With WC, we obtain for the (100) surface of Ca2Ir2In [P4/mbm] (13.7 Å film) (remark: doubtful: it includes the strain energy of another functional's geometry) a surface energy of 1.2 J/m². With MS0, we obtain for a (11-20)-oriented SrAuAg₂ surface [R3m] (film thickness 9.3 Å) (remark: doubtful: it includes the strain energy of another functional's geometry) a surface energy of 0.8 J/m². Calculations on a (001)-oriented Pd₆Au₃In₂Sb surface [Immm] (film thickness 12.9 Å) with DFT (PBEsol) yield a surface energy of 1.3 J/m². With r2SCAN meta-GGA, we obtain for a (001)-oriented Pd₈InSn₂ surface [Immm] (film thickness 12.1 Å) a surface energy of 1.4 J/m². Calculations on a (11-20)-oriented chromium aluminium carbide surface [R3m] (film thickness 4.2 Å) with DFT (PBEsol) yield a surface energy of 2.9 J/m². Calculations on a (010)-oriented Al₅PAsSb₃ surface [Imm2] (film thickness 8.4 Å) with SOGGA (remark: doubtful: it includes the strain energy of another functional's geometry) yield a surface energy of 0.7 J/m². With r2SCAN meta-GGA, we obtain for a (101)-oriented CsRh₂As₂ surface [I4/mmm] (film thickness 3.8 Å) a surface energy of 0.9 J/m². With HSE06 hybrid DFT, we obtain for a (110)-oriented InGaBi₂ surface [I-42d] (film thickness 4.6 Å) (remark: doubtful: it includes the strain energy of another functional's geometry) a surface energy of 0.3 J/m². With optB88-vdW, we obtain for a (010)-oriented Li₂Ba₂ZrS₅ surface [C2/m] (film thickness 8.0 Å) (remark: doubtful: it includes the strain energy of another functional's geometry) a surface energy of 0.7 J/m². Calculations on the (010) surface of Ti3Ir2NiIn2Al [Amm2] (19.0 Å film) with HSE06 hybrid DFT (remark: doubtful: it includes the strain energy of another functional's geometry) yield a surface energy of 2.0 J/m². With r2SCAN meta-GGA, we obtain for a (010)-oriented Ti₃VO₈ surface [Immm] (film thickness 9.7 Å) a surface energy of 0.9 J/m². With HSE06 hybrid DFT, we obtain for a (110)-oriented Cr₃CN surface [Cmcm] (film thickness 5.3 Å) (remark: doubtful: it includes the strain energy of another functional's geometry) a surface energy of 2.5 J/m². Calculations on a (001)-oriented hafnium dodecaboride surface [Fm-3m] (film thickness 7.3 Å) with r2SCAN+rVV10 (remark: doubtful: it includes the strain energy of another functional's geometry) yield a surface energy of 4.3 J/m². With r2SCAN+SOC, we obtain for a (110)-oriented MgPtAgGa surface [F-43m] (film thickness 11.1 Å) (remark: doubtful: it includes the strain energy of another functional's geometry) a surface energy of 0.9 J/m². Calculations on the (11-20) surface of In3AlN4 [R-3m] (4.8 Å film) with DFT (PBEsol) yield a surface energy of 1.9 J/m². With r2SCAN meta-GGA, we obtain for a (10-10)-oriented CrRh₂ surface [P6₃/mmc] (film thickness 9.2 Å) (remark: doubtful) a surface energy of 2.1 J/m². With r2SCAN meta-GGA, we obtain for the (001) surface of Ti3Ni2Si4 [C2/m] (6.8 Å film) a surface energy of 2.1 J/m². Calculations on the (100) surface of NbFeGe [Pnma] (12.5 Å film) with r2SCAN meta-GGA yield a surface energy of 2.6 J/m². Calculations on a (110)-oriented TiMnIrGe surface [F-43m] (film thickness 8.4 Å) with DFT (PBEsol) yield a surface energy of 2.2 J/m². Calculations on the (10-10) surface of Hf3Co2Zn3 [P-62m] (11.6 Å film) with r2SCAN meta-GGA yield a surface energy of 2.4 J/m². With r2SCAN meta-GGA, we obtain for the (110) surface of Ti2PdCu2 [P4/nmm] (4.5 Å film) a surface energy of 1.8 J/m². With DFT (PBEsol), we obtain for the (100) surface of VNiGe [P21/m] (10.9 Å film) a surface energy of 1.9 J/m². With r2SCAN+SOC, we obtain for a (10-10)-oriented MgScGa surface [P6₃/mmc] (film thickness 16.4 Å) a surface energy of 1.7 J/m². Calculations on a (100)-oriented Sr₂Ti₂AsSbOF₂ surface [I4mm] (film thickness 6.1 Å) with r2SCAN meta-GGA yield a surface energy of 1.1 J/m².